Simulation summary

otherwise clean GaSb(110), reaction AsH2* → AsH* + H* (decomposition of an adsorbed fragment; the group's H moves to a surface Sb atom that is three or more bonds from its site, and its As atom bonds to a surface Ga atom that is two bonds from its site) at two bonded surface atoms (Ga-AsH2 and Sb-H), 1.58 nm² cell / r²SCAN+rVV10 (remark: the surface rearranged as it relaxed) / transition-state interatomic distance of the H–Sb bond made in the reaction 1.82 Å / transition-state interatomic distance of the As–Ga bond made in the reaction 2.40 Å / d(As–H) at the TS (bond cleaved) 2.13 Å / lower bound on the imaginary frequency of the transition state 429 1/cm